Simulation summary

interstitial W solute atom in hydrogenated amorphous silicon carbonitride SiCN:H (39% H), charge state +1, averaged over the lowest-energy site in each cell | r²SCAN (remark: this method missed its lab check; the glass is a bond-switching model) | d_min(W–X), X = any neighbouring atom: 1.70 Å
Mo(CO)6 on Si-terminated tetragonal MoSi2(112) with 4.8 CH3 nm⁻² preadsorbed, A = 1.65 nm² | r²SCAN+rVV10//rev-vdW-DF2 (remark: the same calculation in rev-vdW-DF2 missed its lab check on clean surfaces) | adsorption energy ΔE_ads (exothermic negative): -0.39 eV
rhombohedral Bi2Te3 (R-3m), Sn on Te's site, on the 6c site with 3 Bi + 2 Te neighbours at a mean 3.36 Å | r²SCAN+rVV10 with HSE06 band edges (remark: a lower state may be missing; a further charge may be stable; this method missed its lab check) | lowest stable charge state q: -2 e
protolytic elimination of CH4 from Ta(CH3)3Cl2 + HCl to form Ta(CH3)2Cl3 in the gas phase | ωB97M-V//ωB97X-D3(BJ) (remark: this method missed its lab check on transition metals' reaction enthalpies) | 298 K reaction enthalpy: -153.1 kJ/mol | Gibbs free energy of reaction at 100 °C and 1 bar: -150.9 kJ/mol | Gibbs free energy of reaction at 200 °C and 1 bar: -150.5 kJ/mol | Gibbs free energy of reaction at 300 °C and 1 bar: -149.9 kJ/mol | Gibbs free energy of reaction at 400 °C and 1 bar: -149.2 kJ/mol
ordered Hf0.5Zr0.5O2 (Pc, monoclinic), defect pair of an O vacancy defect and a substitutional Mg impurity at the Hf site, O site, 2 Hf + 1 Zr neighbours at a mean 2.11 Å, net moment 1 μB at charge +1 and 0 μB at charge 0 | DD-r²SCAN (remark: one charge is never the lowest (negative U); the host also self-traps holes; such values missed their lab check) | vertical photoionisation energy for hole release from charge state +1: 2.61 eV
antiparallel AbbA CbbC stacking of bilayer GaSe-prototype GaTe, anion positions in capital letters, lowest atomic plane first | HSE06-D3(BJ) on r²SCAN+rVV10 geometries (remark: not checked against measurements; sensitive to the layer spacing, which this method didn't relax) | ΔE w.r.t. AbbA BaaB stacking: -6.55 meV per unit cell
the reaction H2O* → OH* + H* on Ru(0001) precovered with 0.6 cymene per nm², 1.59 nm² cell, cymene: p-cymene | optB88-vdW//rev-vdW-DF2 (remark: the same calculation in rev-vdW-DF2 missed its lab check on clean surfaces' barriers; any barrier to entering the layer is left out) | apparent activation barrier, referenced to the gas-phase reactant: 0.10 eV
interstitial H in non-crystalline In-Sn oxide of metal ratio In:Sn = 9:1, number of atoms: 153, sample index: 3 | r²SCAN + transition-state theory (remark: a learned potential made the glass; the activation energy is too high, to judge by measurements on In-Ga-Zn oxides) | effective activation energy of defect diffusion, charge state +1, 100 to 400 °C: 1.25 eV | log10 of the pre-exponential factor of the diffusion coefficient in cm²/s, q = +1, from 100 to 400 °C: -0.7
CH2CH(a) → C2H2(a) + H(a) on RuAl(110)-Al/Ru | harmonic transition-state theory on optB88-vdW//rev-vdW-DF2 (remark: the same calculation in rev-vdW-DF2 missed its lab check on barriers; the saddle is mainly another motion than the bond's breaking) | log10 of the forward rate constant in s⁻¹ at 200 °C: 8.2 | log10 of the forward rate constant in s⁻¹ at 300 °C: 9.0 | log10 of the forward rate constant in s⁻¹ at 400 °C: 9.6 | log10 kb (s⁻¹ per site, unit coverages) at 300 °C: 2.1
ZnTe (F-43m), Sb on Zn's site, net spin 0 μB at charge +1 and 1 μB at charge 0 | HSE (remark: such energies were too low in their lab check) | vertical emission energy for radiative capture of an electron by the defect in charge state +1: 0.13 eV | vertical defect-to-conduction-band transition energy, initial charge 0: 1.54 eV | Eem for hole capture at q = 0 (vertical, if radiative): 0.71 eV | vertical photoionisation energy for hole release from charge state +1: 2.12 eV
O-site F in amorphous In-Ga mixed oxide ([In]:[Ga] = 1:5) | HISS (remark: a learned potential made the glass; not checked against measurements) | std. dev. of ΔEr among sites (O vacancy filling, reactant ½F2, charge state +2 to +1, Fermi level at the CB minimum): 0.81 eV
α-quartz SiO2, defect pair of a Cu interstitial defect and a substitutional Hf impurity at the Si site, charge +2, spin 1/2, about C1 symmetry, nucleus: Hf with 4 O at 1.88 to 2.02 Å, part of the defect, 2.97 Å from the atom with the most spin | HSE (remark: hardly checked against measurements for such a metal; the isotropic part lacks core polarization) | A_iso(¹⁷⁷Hf): -6.73 MHz | ¹⁷⁷Hf anisotropic hyperfine parameter b (A∥ = a + 2b): 0.41 MHz
product complex of the gas-phase protolysis Ir(EtCp)(CO)2 + CH3OH → Ir(CH3O)(CO)2 + EtCpH, singlet; EtCpH: 1-ethylcyclopentadiene | ωB97X-D3(BJ) | separation of the hydrogen and carbon atoms between which the reaction forms a bond: 1.10 Å | Mayer bond order (MBO) of the H–C bond created during the reaction: 0.92
free-standing (001) slab of polar orthorhombic (Pca21) ZrO2 with 6 cation layers, polar axis c, with 2 × (OH⁻ added on the positive face and H⁺ added on the negative face) per 27 Å² cell, faces named by its polarization as cut | PBEsol on r²SCAN+rVV10 geometries (remark: not checked against measurements; the film left that phase as it relaxed, and what it became depends on the search; rough, as the bare film leaves this phase) | formation energy per pair of surface charges from the clean film and H2O (negative when energetically favoured): -1.937 eV
orthorhombic Hf0.5Zr0.5O2(100) on amorphous SiO2, Zr atom (bonded to 6 O at 2.08 to 2.23 Å and 1 Cl at 2.52 Å; bonded to the added Cl; 1.5 Å into the orthorhombic Hf0.5Zr0.5O2 from the interface) at an O vacancy with added Cl (charge -1; 0.1 Å into the amorphous SiO2 from the interface) in a stack | PBEsol ΔSCF on HSE06 geometries (remark: atoms' shifts narrowly missed their lab check; one small model of the interface; the alloy is an ordered stand-in; includes a wider rearrangement of the stack; atoms move off their sites) | Zr 3d core-level binding-energy shift relative to the mean line inside the defect-free orthorhombic Hf0.5Zr0.5O2: -0.03 eV | initial-state part of the Zr 3d shift relative to the mean line inside the orthorhombic Hf0.5Zr0.5O2 without the defect: -0.05 eV | final-state contribution to the Zr 3d core-level shift relative to the average line inside defect-free orthorhombic Hf0.5Zr0.5O2: 0.02 eV
amorphous In-Ga oxide (In:Ga = 2:1), 11 O atoms (those within 4 Å of the defect) at interstitial H (charge -1; as H on metal; nearest metals Ga at 1.7 Å, In at 1.9 Å, In at 2.9 Å, In at 3.2 Å and Ga at 3.6 Å) | r²SCAN (remark: not checked against measurements; a learned potential made the glass; usually not the lowest form at this charge; without the cell's charged background, about 0.2 eV higher per unit of positive charge) | initial-state contribution to the mean oxygen 1s binding-energy shift from the same atoms in the absence of the defect: -0.07 eV